| Compound | Theory | Perpendicular height of palladium measured from the outermost atoms of the clean surface [Å] | Pd offset from the lattice site [Å] | d_min(Pd–Si) [Å] | d_min(Pd–Mo) [Å] | q_Bader(Pd) [e] | Δr_max (host atoms) [Å] |
|---|---|---|---|---|---|---|---|
| Pd in place of one Mo atom 5.0 Å below the Si-terminated tetragonal MoSi2(112) surface | rev-vdW-DF2 | -5.02 | 0.02 | 2.62 | 3.19 | -0.62 | 0.18 |